Computed values

According to SOGGA, the neutral zinc vacancy (VZn) (next to 4 Ag, 3 Al and 5 Zn) in Ag2Zn3Al2 (C2/m) (28-atom cell) has a density of states within about 0.4 eV of the Fermi energy of 0.324 states/eV per atom.